First-principles data

ωB97M-V/SMD//B3LYP-D4 with no outer waters run on [Zr(H3SiO4)2(H2O)6]²⁺ complex in water, dodecahedral, singlet, ligand bound by 2 O, protonated at O ×6; ligand, in any protonation state: silicate finished: IAO charge on Zr = 1.78 e, average IAO charge per H3SiO4 ligand = -0.43 e, average H2O ligand charge (IAO) = 0.18 e, net atomic charge of the most positive H from IAO population analysis = 0.443 e